Simulation summary

r2SCAN predicts that a random solid solution of YNb₀.₅Ta₀.₅O₄ in C2/c, monoclinic has a ΔH_f of -3.51 eV per atom.
r2SCAN gives a random solid solution of Al₀.₇₅B₀.₂₅N in P6₃mc, hexagonal a ΔH_f of -1.36 eV per atom.
r2SCAN+U gives a random solid solution of SrMo₀.₂₅Ge₀.₇₅O₃ in Pm3̄m, cubic a ΔH_f of -2.55 eV per atom.
r2SCAN gives a random solid solution of Sc₀.₂₃₃Ca₀.₇₆₇S in Fm3̄m, cubic a ΔH_f of -2.33 eV per atom.
Experimentally, Bi2Te2Se (R-3m) has a formation enthalpy of -112 kJ/mol. r2SCAN+rVV10 gives kawazulite (Bi₂Te₂Se) a ΔH_f of -0.34 eV per atom.
r2SCAN predicts that a random solid solution of GaP₀.₂₅As₀.₇₅ in P6₃mc, hexagonal has a ΔH_f of -0.46 eV per atom.
r2SCAN+rVV10 predicts that LaMnC in P4/nmm has a ΔH_f of -0.19 eV per atom.
r2SCAN+rVV10 predicts that a random solid solution of Ge₀.₇₅V₀.₂₅S in Pnma, orthorhombic (remark: The cell didn't keep the structure that is given, since its atoms moved up to 1.7 Å from their sites and it was strained by 5%, so its values are those of a distorted form) has a ΔH_f of -0.42 eV per atom.
r2SCAN predicts that orthorhombic V₅W₃ in Cmmm, orthorhombic has a ΔH_f of -0.05 eV per atom.
r2SCAN predicts that hexagonal ScAl₃C₃ in P6₃/mmc, hexagonal has a ΔH_f of -0.49 eV per atom.
r2SCAN+rVV10 gives rhombohedral Ba₂PtGe in R3m, rhombohedral a ΔH_f of -0.75 eV per atom.
Experimentally, Al2Se3 (phase not stated) has a formation enthalpy of -135 kcal/mol (298 K). r2SCAN+rVV10 gives trigonal aluminium selenide (Al₂Se₃) in P3m1, trigonal a ΔH_f of -0.97 eV per atom.
r2SCAN+rVV10 gives rhombohedral Ba₂SrZn₂Ge₂ in R3̄m, rhombohedral a ΔH_f of -0.53 eV per atom.
r2SCAN predicts that hexagonal Ni₆Si₂B in P6̄2m, hexagonal has a ΔH_f of -0.47 eV per atom.
r2SCAN predicts that a random solid solution of Zn₀.₆₂₅Cu₀.₃₇₅O in P6₃mc, hexagonal has a ΔH_f of -1.19 eV per atom.
r2SCAN predicts that a random solid solution of Ga₁.₇₅Sb₀.₂₅O₃ in C2/m, monoclinic (remark: The cell didn't keep the structure that is given, since its atoms moved up to 1.1 Å from their sites, so its values are those of a distorted form) has a ΔH_f of -1.91 eV per atom.